Relaxed structures from a DFT study of the reaction N-H* + Pt(MeCp)Me3 → N-Pt(MeCp)Me2* + CH4 (first ligand exchange) on β-Si3N4(0001) with 6.0 NH2 and 6.0 NH per nm²

They can include metastable forms, forms that only their symmetry keeps from distorting, and reference structures, such as a clean host or a free molecule. Many lattices were held, and may come from another functional. Learned potentials proposed many of the starting structures, and made any amorphous part.

A slab (9 C, 61 H, 69 N, 1 Pt and 45 Si atoms), relaxed in r2SCAN+rVV10 with the first 60 atoms held:
185
Lattice="13.1581 0 0 -6.5791 11.3953 0 0 0 27.5" pbc="T T F"
H 10.907 0.976 6
H 6.859 1.361 6
H 1.971 1.461 6
H 4.328 4.775 6
H 0.28 5.159 6
H 8.55 5.26 6
H -2.251 8.573 6
H 6.859 8.958 6
H 1.971 9.058 6
H 4.546 1.866 6.36
H -0.657 2.727 6.36
H 9.269 3.005 6.359
H -2.033 5.664 6.36
H 5.922 6.525 6.36
H 2.689 6.803 6.359
H 4.546 9.463 6.36
H -0.657 10.323 6.36
H -3.89 10.602 6.359
N 8.772 0 7.197
Si 10.487 0.212 7.197
Si 7.731 1.379 7.197
Si 1.52 2.207 7.197
N -0.203 2.392 7.197
N 4.609 2.426 7.197
N 8.752 2.779 7.197
N 2.193 3.798 7.197
Si 3.908 4.011 7.197
Si 1.152 5.177 7.197
Si 8.099 6.006 7.197
N -1.97 6.225 7.197
N 6.376 6.191 7.197
N 2.173 6.577 7.197
N -4.386 7.597 7.197
Si -2.672 7.809 7.197
Si 7.731 8.975 7.197
Si 1.52 9.804 7.197
N -0.203 9.989 7.197
N 4.609 10.023 7.197
N -4.406 10.375 7.197
N 4.386 0 8.649
N 10.985 1.02 8.649
N 1.97 1.372 8.649
N 6.783 1.406 8.649
Si 5.059 1.591 8.649
Si -1.152 2.42 8.649
Si 9.251 3.586 8.649
N -2.193 3.799 8.649
N 4.406 4.818 8.649
N 0.203 5.205 8.649
N 8.549 5.171 8.649
Si -1.52 5.389 8.649
Si 5.427 6.218 8.649
Si 2.672 7.384 8.649
N 4.386 7.597 8.649
N -2.173 8.617 8.649
N 1.97 8.969 8.649
N 6.782 9.003 8.649
Si 5.059 9.188 8.649
Si -1.152 10.017 8.649
Si -3.908 11.183 8.649
N 8.773 -0.001 10.134
Si 10.495 0.2 10.104
Si 7.739 1.389 10.1
Si 1.505 2.207 10.102
N -0.219 2.391 10.094
N 4.617 2.413 10.093
N 8.762 2.791 10.093
N 2.192 3.798 10.133
Si 3.913 3.998 10.101
Si 1.16 5.189 10.101
Si 8.085 6.006 10.101
N -1.961 6.212 10.094
N 6.361 6.189 10.093
N 2.182 6.59 10.094
N -4.386 7.597 10.132
Si -2.665 7.797 10.101
Si 7.738 8.988 10.101
Si 1.506 9.804 10.103
N -0.219 9.989 10.095
N 4.617 10.009 10.094
N -4.399 10.389 10.094
N 4.385 0.001 11.645
N 10.994 0.999 11.56
N 1.947 1.374 11.557
N 6.796 1.421 11.553
Si 5.076 1.587 11.554
Si -1.163 2.407 11.555
Si 9.251 3.6 11.553
N -2.19 3.8 11.645
N 4.411 4.801 11.554
N 0.218 5.222 11.556
N 8.531 5.172 11.554
Si -1.502 5.387 11.555
Si 5.416 6.206 11.554
Si 2.668 7.399 11.555
N 4.386 7.596 11.645
N -2.167 8.599 11.555
N 1.947 8.969 11.558
N 6.794 9.017 11.554
Si 5.073 9.183 11.556
Si -1.165 10.006 11.555
Si -3.913 11.198 11.556
N -0.155 2.443 12.937
N 4.558 2.452 12.933
N 8.766 2.716 12.931
N -2.017 6.249 12.938
N 6.42 6.218 12.935
N 2.18 6.524 12.94
N -0.164 10.022 12.939
N 4.551 10.041 12.938
N -4.402 10.318 12.936
Si 10.475 0.224 13.032
Si 7.726 1.362 13.015
Si 1.539 2.211 13.019
Si 3.899 4.026 13.017
Si 1.149 5.163 13.017
Si 8.114 6.004 13.015
Si -2.683 7.822 13.017
Si 7.725 8.956 13.014
Si 1.53 9.801 13.021
N 2.195 3.8 13.184
N 8.772 7.592 13.179
N 2.187 11.388 13.184
H 4.143 1.818 13.618
H 9.506 2.683 13.632
H -0.467 3.167 13.589
H -2.447 5.615 13.614
H 2.944 6.47 13.617
H 6.085 6.903 13.615
H 4.132 9.407 13.62
H -3.641 10.267 13.615
H -0.493 10.717 13.611
N 6.721 1.318 14.414
N 2.099 1.373 14.423
H 11.865 1.484 14.39
N 4.342 4.928 14.423
N 0.139 5.09 14.419
N 8.672 5.166 14.42
N -2.245 8.729 14.42
N 6.716 8.889 14.412
N 2.073 8.971 14.439
H 1.788 0.418 14.548
N 10.935 1.076 14.457
H 6.062 2.079 14.518
H -0.538 5.832 14.54
H 1.774 8.009 14.536
H -1.268 8.953 14.547
H 6.046 9.638 14.529
H 8.348 4.218 14.561
H 5.323 5.137 14.553
H 7.233 1.159 15.275
H 2.037 1.903 15.282
H 3.913 4.606 15.281
H 0.628 4.891 15.282
H 8.626 5.705 15.275
H -2.677 8.421 15.282
H 7.197 8.681 15.277
H 1.892 9.496 15.29
H -1.013 11.035 16.031
H -2.334 4.805 16.198
H 4.344 9.315 16.187
Pt 10.4 0.415 16.264
H -0.32 1.184 16.557
H -1.446 2.569 16.707
H -1.787 6.411 16.726
H -0.512 9.535 16.836
H 5.775 10.214 16.781
C 4.696 10.082 16.885
C 11.904 1.536 17.002
C -0.656 10.61 16.976
C -2.144 5.437 17.065
C 0.602 11.261 17.438
H 6.552 2.022 17.602
H -3.065 5.564 17.635
H 1.997 9.584 17.648
C 7.332 1.279 17.735
H -1.388 4.978 17.704
C 1.804 10.65 17.703
H -1.458 10.75 17.711
H 4.454 9.8 17.911
C 9.36 0.262 18.125
H 11.926 1.433 18.088
C 8.605 1.512 18.177
H 9.018 2.467 18.479
H 10.075 0.038 18.917

A slab (9 C, 61 H, 69 N, 1 Pt and 45 Si atoms), relaxed in r2SCAN+rVV10 with the first 60 atoms held:
185
Lattice="13.1581 0 0 -6.5791 11.3953 0 0 0 27.5" pbc="T T F"
H 10.907 0.976 6
H 6.859 1.361 6
H 1.971 1.461 6
H 4.328 4.775 6
H 0.28 5.159 6
H 8.55 5.26 6
H -2.251 8.573 6
H 6.859 8.958 6
H 1.971 9.058 6
H 4.546 1.866 6.36
H -0.657 2.727 6.36
H 9.269 3.005 6.359
H -2.033 5.664 6.36
H 5.922 6.525 6.36
H 2.689 6.803 6.359
H 4.546 9.463 6.36
H -0.657 10.323 6.36
H -3.89 10.602 6.359
N 8.772 0 7.197
Si 10.487 0.212 7.197
Si 7.731 1.379 7.197
Si 1.52 2.207 7.197
N -0.203 2.392 7.197
N 4.609 2.426 7.197
N 8.752 2.779 7.197
N 2.193 3.798 7.197
Si 3.908 4.011 7.197
Si 1.152 5.177 7.197
Si 8.099 6.006 7.197
N -1.97 6.225 7.197
N 6.376 6.191 7.197
N 2.173 6.577 7.197
N -4.386 7.597 7.197
Si -2.672 7.809 7.197
Si 7.731 8.975 7.197
Si 1.52 9.804 7.197
N -0.203 9.989 7.197
N 4.609 10.023 7.197
N -4.406 10.375 7.197
N 4.386 0 8.649
N 10.985 1.02 8.649
N 1.97 1.372 8.649
N 6.783 1.406 8.649
Si 5.059 1.591 8.649
Si -1.152 2.42 8.649
Si 9.251 3.586 8.649
N -2.193 3.799 8.649
N 4.406 4.818 8.649
N 0.203 5.205 8.649
N 8.549 5.171 8.649
Si -1.52 5.389 8.649
Si 5.427 6.218 8.649
Si 2.672 7.384 8.649
N 4.386 7.597 8.649
N -2.173 8.617 8.649
N 1.97 8.969 8.649
N 6.782 9.003 8.649
Si 5.059 9.188 8.649
Si -1.152 10.017 8.649
Si -3.908 11.183 8.649
Si 10.493 0.2 10.099
Si 7.737 1.386 10.101
Si 1.507 2.207 10.102
N -0.22 2.389 10.093
N 4.619 2.414 10.094
N 8.762 2.789 10.1
N 2.192 3.797 10.13
Si 3.914 3.998 10.101
Si 1.161 5.189 10.101
Si 8.086 6.01 10.1
N -1.962 6.211 10.094
N 6.36 6.191 10.093
N 2.181 6.592 10.095
N -4.386 7.6 10.125
Si -2.665 7.798 10.1
Si 7.738 8.989 10.1
Si 1.506 9.804 10.101
N -0.218 9.99 10.092
N 4.62 10.012 10.099
N -4.399 10.39 10.094
N 2.195 11.394 10.129
N 6.795 1.4 11.55
N -2.162 8.6 11.55
N 4.385 0 11.646
N 10.986 1.006 11.559
N 1.952 1.374 11.554
Si 5.077 1.586 11.555
Si -1.161 2.413 11.553
Si 9.243 3.607 11.557
N 4.406 4.804 11.553
N 0.217 5.214 11.553
N 8.54 5.183 11.553
Si -1.501 5.388 11.554
Si 5.413 6.207 11.554
Si 2.665 7.402 11.558
N 1.953 8.976 11.554
N 6.796 9.02 11.554
Si 5.079 9.186 11.563
Si -1.162 10.008 11.553
Si -3.912 11.197 11.556
N -2.194 3.8 11.655
N 4.385 7.601 11.651
N -0.153 2.43 12.933
N 4.567 2.456 12.933
N 8.722 2.73 12.929
N 6.419 6.209 12.932
N -2.006 6.255 12.938
N 2.167 6.525 12.938
N -0.159 10.016 12.936
N -4.409 10.325 12.939
Si 10.459 0.209 13.003
Si 7.707 1.359 13.025
Si 1.544 2.207 13.018
Si 3.9 4.028 13.019
Si 1.146 5.159 13.016
Si 8.111 6.018 13.01
Si -2.674 7.827 13.012
Si 7.729 8.955 13.015
Si 1.532 9.798 13.021
N 4.572 10.052 12.957
N 8.769 0.002 13.179
N 2.195 3.797 13.178
N -4.374 7.598 13.153
H 4.165 1.824 13.626
H -0.455 3.141 13.602
H -2.406 5.618 13.626
H 2.919 6.49 13.628
H 6.088 6.895 13.615
H 4.137 9.416 13.63
H -3.648 10.273 13.618
H -0.494 10.696 13.62
H 9.15 3.049 13.789
N 6.711 1.27 14.424
N 2.094 1.374 14.426
H 10.935 2.035 14.396
N 4.332 4.932 14.424
N 0.139 5.073 14.422
N 8.647 5.217 14.442
N -2.245 8.733 14.415
N 6.734 8.832 14.406
N 2.101 8.981 14.42
H 12.084 0.922 14.485
N 11.068 1.029 14.478
H 1.805 0.414 14.557
H 6.059 2.025 14.587
H 5.307 5.156 14.566
H -0.511 5.833 14.572
H 1.784 8.038 14.598
H -1.271 8.958 14.556
H 6.025 9.522 14.596
H 8.163 4.396 14.78
H 8.828 5.835 15.222
H 7.217 1.026 15.269
H 2.034 1.903 15.287
H 3.891 4.627 15.282
H 0.634 4.841 15.274
H -2.697 8.458 15.277
H 7.184 8.535 15.261
H 2.12 9.548 15.259
H 9.882 3.21 15.597
H 4.366 9.456 15.942
H 8.301 2.602 16.145
H -1.076 11.087 16.281
C 9.377 2.597 16.36
Pt 10.271 0.668 16.48
H 5.801 10.363 16.456
H -0.359 9.505 16.625
C 4.73 10.218 16.644
H -0.339 1.068 16.819
H -1.219 2.637 16.772
C -0.612 10.474 17.063
C 11.934 1.614 17.156
H 9.51 3.146 17.298
H 2.182 9.652 17.296
C 1.881 10.639 17.626
C 0.595 11.125 17.643
H 4.645 9.79 17.65
H -1.374 10.314 17.835
H 11.894 1.621 18.246
C 9.35 0.202 18.299
C 7.173 0.972 18.395
H 6.297 1.59 18.562
C 8.439 1.239 18.808
H 3.537 11.217 18.976
H 8.757 2.107 19.372

A slab (9 C, 61 H, 69 N, 1 Pt and 45 Si atoms), relaxed in r2SCAN+rVV10 with the first 60 atoms held:
185
Lattice="13.1581 0 0 -6.5791 11.3953 0 0 0 27.5" pbc="T T F"
H 10.907 0.976 6
H 6.859 1.361 6
H 1.971 1.461 6
H 4.328 4.775 6
H 0.28 5.159 6
H 8.55 5.26 6
H -2.251 8.573 6
H 6.859 8.958 6
H 1.971 9.058 6
H 4.546 1.866 6.36
H -0.657 2.727 6.36
H 9.269 3.005 6.359
H -2.033 5.664 6.36
H 5.922 6.525 6.36
H 2.689 6.803 6.359
H 4.546 9.463 6.36
H -0.657 10.323 6.36
H -3.89 10.602 6.359
N 8.772 0 7.197
Si 10.487 0.212 7.197
Si 7.731 1.379 7.197
Si 1.52 2.207 7.197
N -0.203 2.392 7.197
N 4.609 2.426 7.197
N 8.752 2.779 7.197
N 2.193 3.798 7.197
Si 3.908 4.011 7.197
Si 1.152 5.177 7.197
Si 8.099 6.006 7.197
N -1.97 6.225 7.197
N 6.376 6.191 7.197
N 2.173 6.577 7.197
N -4.386 7.597 7.197
Si -2.672 7.809 7.197
Si 7.731 8.975 7.197
Si 1.52 9.804 7.197
N -0.203 9.989 7.197
N 4.609 10.023 7.197
N -4.406 10.375 7.197
N 4.386 0 8.649
N 10.985 1.02 8.649
N 1.97 1.372 8.649
N 6.783 1.406 8.649
Si 5.059 1.591 8.649
Si -1.152 2.42 8.649
Si 9.251 3.586 8.649
N -2.193 3.799 8.649
N 4.406 4.818 8.649
N 0.203 5.205 8.649
N 8.549 5.171 8.649
Si -1.52 5.389 8.649
Si 5.427 6.218 8.649
Si 2.672 7.384 8.649
N 4.386 7.597 8.649
N -2.173 8.617 8.649
N 1.97 8.969 8.649
N 6.782 9.003 8.649
Si 5.059 9.188 8.649
Si -1.152 10.017 8.649
Si -3.908 11.183 8.649
N 8.772 0 10.133
Si 10.493 0.2 10.101
Si 7.738 1.39 10.102
Si 1.506 2.208 10.101
N -0.218 2.392 10.092
N 4.618 2.413 10.095
N 8.759 2.792 10.094
N 2.193 3.799 10.133
Si 3.914 3.999 10.101
Si 1.159 5.19 10.101
Si 8.085 6.007 10.101
N -1.962 6.212 10.094
N 6.36 6.19 10.094
N 2.181 6.591 10.094
N -4.386 7.597 10.132
Si -2.665 7.797 10.101
Si 7.738 8.987 10.102
Si 1.506 9.805 10.101
N -0.219 9.989 10.094
N 4.618 10.01 10.094
N -4.398 10.389 10.094
N 4.387 0 11.648
N 10.992 1.003 11.552
N 1.953 1.375 11.555
N 6.796 1.42 11.558
Si 5.076 1.587 11.556
Si -1.163 2.409 11.552
Si 9.246 3.601 11.556
N -2.193 3.799 11.645
N 4.412 4.801 11.555
N 0.215 5.22 11.555
N 8.53 5.174 11.555
Si -1.505 5.385 11.555
Si 5.416 6.208 11.555
Si 2.667 7.402 11.555
N 4.386 7.598 11.647
N -2.167 8.6 11.555
N 1.951 8.973 11.555
N 6.795 9.017 11.556
Si 5.075 9.185 11.556
Si -1.162 10.005 11.557
Si -3.911 11.197 11.556
N -0.154 2.428 12.93
N 4.56 2.451 12.938
N 8.756 2.726 12.939
N -2.019 6.249 12.937
N 6.419 6.219 12.938
N 2.179 6.518 12.935
N -0.155 10.021 12.939
N 4.563 10.051 12.937
N -4.405 10.321 12.938
Si 10.482 0.231 13.018
Si 7.725 1.365 13.021
Si 1.538 2.209 13.016
Si 3.898 4.025 13.017
Si 1.146 5.159 13.016
Si 8.114 6.006 13.017
Si -2.686 7.821 13.012
Si 7.722 8.96 13.019
Si 1.541 9.811 13.018
N 8.777 0.003 13.187
N 2.195 3.798 13.184
N 8.769 7.596 13.179
H 4.136 1.817 13.618
H 9.521 2.672 13.615
H -0.495 3.107 13.611
H -2.446 5.615 13.615
H 2.948 6.456 13.606
H 6.085 6.907 13.615
H 4.141 9.419 13.618
H -3.647 10.274 13.62
H -0.49 10.709 13.616
N 10.934 1.149 14.405
N 6.721 1.294 14.427
N 2.091 1.374 14.426
N 4.338 4.932 14.422
N 0.144 5.094 14.422
N 8.678 5.176 14.424
N -2.24 8.723 14.418
N 6.719 8.884 14.424
N 2.102 8.96 14.406
H 11.917 1.355 14.522
H 6.045 2.039 14.542
H 5.319 5.146 14.547
H 1.826 7.993 14.505
H -1.254 8.924 14.527
H 1.776 0.421 14.551
H 8.377 4.219 14.553
H -0.535 5.831 14.556
H 6.042 9.622 14.564
H 10.506 0.853 15.271
H 7.225 1.117 15.287
H 2.008 1.907 15.282
H 3.916 4.599 15.279
H 0.621 4.854 15.28
H 8.605 5.708 15.281
H -2.644 8.374 15.277
H 7.204 8.663 15.283
H 2.126 9.453 15.289
H -0.145 9.868 16.225
H 2.287 11.377 16.239
H 4.167 8.803 16.318
H 1.363 7.596 16.748
H 4.791 10.429 16.683
C 4.43 9.495 17.122
C 9.099 0.189 17.29
H 9.99 0.818 17.342
H -1.437 9.38 17.325
C -0.454 9.861 17.273
H -0.58 10.897 17.595
H 8.264 0.734 17.742
C 1.354 8.05 17.729
H 5.229 9.062 17.731
C 0.531 9.139 18.127
Pt 2.764 9.813 18.303
H 11.387 0.015 18.903
H 2.858 6.834 18.88
C 2.14 7.642 18.86
C 0.814 9.415 19.504
C 4.081 10.854 19.497
C 1.797 8.48 19.948
H 10.099 0.158 20.123
H 4.616 10.142 20.131
H 0.337 10.178 20.104
H 2.228 8.439 20.939

A slab (9 C, 61 H, 69 N, 1 Pt and 45 Si atoms), relaxed in r2SCAN+rVV10 with the first 60 atoms held:
185
Lattice="13.1581 0 0 -6.5791 11.3953 0 0 0 27.5" pbc="T T F"
H 10.907 0.976 6
H 6.859 1.361 6
H 1.971 1.461 6
H 4.328 4.775 6
H 0.28 5.159 6
H 8.55 5.26 6
H -2.251 8.573 6
H 6.859 8.958 6
H 1.971 9.058 6
H 4.546 1.866 6.36
H -0.657 2.727 6.36
H 9.269 3.005 6.359
H -2.033 5.664 6.36
H 5.922 6.525 6.36
H 2.689 6.803 6.359
H 4.546 9.463 6.36
H -0.657 10.323 6.36
H -3.89 10.602 6.359
N 8.772 0 7.197
Si 10.487 0.212 7.197
Si 7.731 1.379 7.197
Si 1.52 2.207 7.197
N -0.203 2.392 7.197
N 4.609 2.426 7.197
N 8.752 2.779 7.197
N 2.193 3.798 7.197
Si 3.908 4.011 7.197
Si 1.152 5.177 7.197
Si 8.099 6.006 7.197
N -1.97 6.225 7.197
N 6.376 6.191 7.197
N 2.173 6.577 7.197
N -4.386 7.597 7.197
Si -2.672 7.809 7.197
Si 7.731 8.975 7.197
Si 1.52 9.804 7.197
N -0.203 9.989 7.197
N 4.609 10.023 7.197
N -4.406 10.375 7.197
N 4.386 0 8.649
N 10.985 1.02 8.649
N 1.97 1.372 8.649
N 6.783 1.406 8.649
Si 5.059 1.591 8.649
Si -1.152 2.42 8.649
Si 9.251 3.586 8.649
N -2.193 3.799 8.649
N 4.406 4.818 8.649
N 0.203 5.205 8.649
N 8.549 5.171 8.649
Si -1.52 5.389 8.649
Si 5.427 6.218 8.649
Si 2.672 7.384 8.649
N 4.386 7.597 8.649
N -2.173 8.617 8.649
N 1.97 8.969 8.649
N 6.782 9.003 8.649
Si 5.059 9.188 8.649
Si -1.152 10.017 8.649
Si -3.908 11.183 8.649
Si 10.493 0.2 10.099
Si 7.737 1.386 10.101
Si 1.507 2.207 10.101
N -0.22 2.389 10.093
N 4.619 2.414 10.094
N 8.762 2.789 10.1
N 2.192 3.797 10.13
Si 3.914 3.998 10.101
Si 1.161 5.189 10.1
Si 8.086 6.01 10.1
N -1.962 6.211 10.094
N 6.36 6.191 10.093
N 2.181 6.591 10.095
N -4.386 7.6 10.125
Si -2.665 7.798 10.1
Si 7.738 8.989 10.1
Si 1.506 9.804 10.101
N -0.218 9.99 10.092
N 4.62 10.012 10.099
N -4.399 10.39 10.094
N 2.195 11.394 10.129
N -2.162 8.6 11.55
N 4.385 0 11.645
N 10.987 1.005 11.559
N 1.951 1.374 11.554
N 6.795 1.4 11.55
Si 5.077 1.586 11.555
Si -1.161 2.413 11.553
Si 9.243 3.607 11.556
N 4.407 4.804 11.553
N 0.216 5.215 11.553
N 8.54 5.183 11.552
Si -1.501 5.388 11.554
Si 5.413 6.207 11.553
Si 2.666 7.402 11.558
N 1.953 8.975 11.554
N 6.796 9.02 11.553
Si 5.079 9.185 11.562
Si -1.162 10.008 11.553
Si -3.912 11.197 11.556
N -2.194 3.8 11.655
N 4.385 7.601 11.65
N -0.153 2.432 12.932
N 4.567 2.456 12.934
N 8.723 2.73 12.929
N 6.419 6.21 12.931
N -2.006 6.254 12.938
N 2.168 6.525 12.938
N -0.159 10.017 12.935
N -4.409 10.325 12.939
Si 10.46 0.208 13.003
Si 7.708 1.359 13.025
Si 1.543 2.207 13.018
Si 3.9 4.028 13.02
Si 1.146 5.159 13.016
Si 8.111 6.019 13.01
Si -2.674 7.827 13.012
Si 7.729 8.955 13.015
Si 1.532 9.798 13.021
N 4.572 10.05 12.957
N 8.77 0.002 13.177
N 2.195 3.797 13.177
N -4.374 7.598 13.152
H 4.162 1.823 13.625
H -0.455 3.144 13.601
H -2.409 5.617 13.624
H 2.922 6.486 13.626
H 6.089 6.897 13.614
H 4.134 9.415 13.629
H -3.647 10.272 13.618
H -0.493 10.698 13.62
H 9.156 3.045 13.787
N 6.714 1.271 14.425
N 2.092 1.375 14.427
H 10.949 2.033 14.393
N 4.332 4.933 14.423
N 0.138 5.075 14.421
N 8.647 5.218 14.441
N -2.244 8.733 14.414
N 6.734 8.833 14.406
N 2.1 8.98 14.419
H 12.088 0.911 14.487
N 11.073 1.026 14.476
H 1.803 0.414 14.555
H 6.057 2.022 14.586
H 5.308 5.159 14.561
H -0.514 5.835 14.566
H 1.786 8.036 14.592
H -1.269 8.958 14.553
H 6.022 9.52 14.595
H 8.165 4.395 14.776
H 8.825 5.835 15.222
H 7.219 1.028 15.271
H 2.023 1.902 15.287
H 3.898 4.623 15.283
H 0.638 4.856 15.274
H -2.691 8.453 15.277
H 7.184 8.535 15.261
H 2.113 9.544 15.26
H 9.904 3.216 15.581
H 4.342 9.459 15.931
H 8.319 2.621 16.135
C 9.395 2.611 16.348
H -1.094 11.11 16.277
Pt 10.271 0.675 16.476
H 5.785 10.346 16.453
H -0.384 9.527 16.631
C 4.711 10.214 16.637
H -1.176 2.617 16.702
H -0.345 1.033 16.892
C -0.632 10.5 17.063
C 11.932 1.623 17.155
H 9.534 3.164 17.283
H 2.156 9.669 17.297
H 4.617 9.783 17.642
C 1.861 10.659 17.622
C 0.577 11.15 17.637
H -1.395 10.348 17.835
H 11.849 1.71 18.24
C 9.336 0.22 18.29
C 7.16 1.001 18.384
H 6.286 1.619 18.553
C 8.428 1.264 18.794
H 3.516 11.232 18.973
H 8.749 2.134 19.354

A slab (9 C, 61 H, 69 N, 1 Pt and 45 Si atoms), relaxed in r2SCAN+rVV10 with the first 60 atoms held:
185
Lattice="13.1581 0 0 -6.5791 11.3953 0 0 0 27.5" pbc="T T F"
H 10.907 0.976 6
H 6.859 1.361 6
H 1.971 1.461 6
H 4.328 4.775 6
H 0.28 5.159 6
H 8.55 5.26 6
H -2.251 8.573 6
H 6.859 8.958 6
H 1.971 9.058 6
H 4.546 1.866 6.36
H -0.657 2.727 6.36
H 9.269 3.005 6.359
H -2.033 5.664 6.36
H 5.922 6.525 6.36
H 2.689 6.803 6.359
H 4.546 9.463 6.36
H -0.657 10.323 6.36
H -3.89 10.602 6.359
N 8.772 0 7.197
Si 10.487 0.212 7.197
Si 7.731 1.379 7.197
Si 1.52 2.207 7.197
N -0.203 2.392 7.197
N 4.609 2.426 7.197
N 8.752 2.779 7.197
N 2.193 3.798 7.197
Si 3.908 4.011 7.197
Si 1.152 5.177 7.197
Si 8.099 6.006 7.197
N -1.97 6.225 7.197
N 6.376 6.191 7.197
N 2.173 6.577 7.197
N -4.386 7.597 7.197
Si -2.672 7.809 7.197
Si 7.731 8.975 7.197
Si 1.52 9.804 7.197
N -0.203 9.989 7.197
N 4.609 10.023 7.197
N -4.406 10.375 7.197
N 4.386 0 8.649
N 10.985 1.02 8.649
N 1.97 1.372 8.649
N 6.783 1.406 8.649
Si 5.059 1.591 8.649
Si -1.152 2.42 8.649
Si 9.251 3.586 8.649
N -2.193 3.799 8.649
N 4.406 4.818 8.649
N 0.203 5.205 8.649
N 8.549 5.171 8.649
Si -1.52 5.389 8.649
Si 5.427 6.218 8.649
Si 2.672 7.384 8.649
N 4.386 7.597 8.649
N -2.173 8.617 8.649
N 1.97 8.969 8.649
N 6.782 9.003 8.649
Si 5.059 9.188 8.649
Si -1.152 10.017 8.649
Si -3.908 11.183 8.649
Si 10.493 0.199 10.099
Si 7.738 1.386 10.101
Si 1.506 2.207 10.102
N -0.221 2.388 10.095
N 4.62 2.414 10.094
N 8.762 2.79 10.1
N 2.192 3.797 10.13
Si 3.914 3.998 10.101
Si 1.16 5.189 10.1
Si 8.085 6.009 10.101
N -1.963 6.211 10.094
N 6.36 6.191 10.094
N 2.181 6.591 10.094
N -4.386 7.599 10.127
Si -2.666 7.798 10.1
Si 7.739 8.989 10.101
Si 1.505 9.803 10.101
N -0.218 9.991 10.091
N 4.621 10.012 10.097
N -4.398 10.39 10.094
N 2.195 11.394 10.13
N 4.386 0.001 11.644
N 10.986 1.003 11.561
N 1.948 1.373 11.556
N 6.798 1.403 11.551
Si 5.079 1.586 11.555
Si -1.162 2.411 11.556
Si 9.243 3.606 11.559
N 4.407 4.803 11.554
N 0.215 5.213 11.552
N 8.538 5.182 11.555
Si -1.503 5.387 11.554
Si 5.412 6.207 11.554
Si 2.664 7.402 11.557
N 4.385 7.6 11.649
N -2.164 8.601 11.55
N 1.949 8.975 11.553
N 6.798 9.022 11.558
Si 5.081 9.183 11.558
Si -1.162 10.008 11.552
Si -3.91 11.199 11.554
N -2.194 3.799 11.655
N -0.158 2.425 12.939
N 4.562 2.455 12.931
N 8.73 2.723 12.931
N 6.419 6.216 12.933
N -2.009 6.254 12.936
N 2.171 6.516 12.932
N -0.162 10.014 12.932
N -4.401 10.327 12.939
Si 10.459 0.202 13.002
Si 7.708 1.356 13.029
Si 1.54 2.204 13.02
Si 3.896 4.026 13.018
Si 1.144 5.156 13.014
Si 8.112 6.021 13.013
Si -2.673 7.828 13.014
Si 7.732 8.962 13.02
Si 1.526 9.792 13.027
N 4.571 10.045 12.951
N 2.191 3.794 13.18
N -4.375 7.602 13.162
N 2.189 11.391 13.189
H 4.158 1.821 13.621
H -0.458 3.14 13.605
H -2.415 5.618 13.622
H 2.926 6.477 13.618
H 6.08 6.891 13.62
H 4.129 9.399 13.609
H -3.638 10.275 13.617
H -0.502 10.687 13.622
H 9.193 3.013 13.783
N 6.702 1.277 14.412
N 2.095 1.373 14.428
H 10.999 1.995 14.436
N 4.33 4.929 14.423
N 0.136 5.076 14.419
N 8.654 5.217 14.439
N -2.235 8.726 14.424
N 6.748 8.867 14.425
N 2.075 8.958 14.408
N 11.064 0.982 14.497
H 1.819 0.409 14.555
H 12.069 0.81 14.55
H 6.035 2.022 14.559
H 5.307 5.145 14.568
H -0.517 5.836 14.562
H 1.819 8.001 14.587
H -1.252 8.917 14.57
H 6.057 9.578 14.612
H 8.198 4.373 14.756
H 8.807 5.828 15.23
H 2.337 9.476 15.233
H 7.151 0.991 15.276
H 2.032 1.9 15.289
H 3.884 4.63 15.28
H 0.635 4.858 15.273
H -2.684 8.421 15.278
H 7.203 8.564 15.274
H 10.021 3.208 15.612
H 4.457 9.484 15.655
H 8.38 2.712 16.1
C 9.447 2.62 16.347
Pt 10.081 0.597 16.423
H -1.385 10.979 16.519
C 4.208 9.982 16.595
H 12.633 0.745 16.832
H 4.95 1.309 16.814
H 1.119 10.148 16.878
H 3.48 9.332 17.102
H 5.113 9.961 17.217
C 5.306 0.374 17.265
C 11.779 1.197 17.344
H 11.832 2.287 17.304
H 9.591 3.128 17.305
C 1.187 11.067 17.45
C 6.713 0.5 17.737
H 4.635 0.158 18.105
C 8.979 0.169 18.133
H 11.746 0.851 18.378
C 7.183 1.532 18.648
H 2.979 10.832 18.703
C 8.5 1.335 18.897
H 6.567 2.34 19.028
H 9.136 1.955 19.518
